Simulation summary

Experimentally, unstrained ScAlO3 (perovskite, Pnma) has a density of 4.28 g/cm³. At the DFT-PBEsol level, ScAlO3 (space group C2/m, monoclinic) (under uniaxial strain of -1.5% in the [100] direction) shows a lattice constant a of 12.40 Å, a lattice constant b of 3.129 Å, a lattice constant c of 5.860 Å, a density of 3.578 g/cm³, a mean distance to the nearest neighbour of 1.829 Å and a shortest distance from O to its first shell of neighbours of 1.764 Å.
According to DFT-PBE, ZrSnO4 (space group Cmmm, orthorhombic) has a calculated band gap of 2.37 eV.